Simulation summary

| compound | symmetry | theory | DOS at EF with SOC [per eV per atom] |
|---|---|---|---|
| Co₂SbTe | P6̄m2 | DFT (r2SCAN) | 0.52 |